[Boltzmann equation in PET-MAD (on a structure that the potential relaxed and DFT didn't)] Rb3Lu3Te2S4 (P-3m1), temperature: 300: free path beyond which half of the heat is carried at 300 K by the Boltzmann equation in a learned potential = 16.9 nm
[Boltzmann equation in PET-MAD (on a structure that the potential relaxed and DFT didn't)] CsLaHf2S6 (C2/m), temperature: 300: free path beyond which half of the heat is carried at 300 K by the Boltzmann equation in a learned potential = 6.7 nm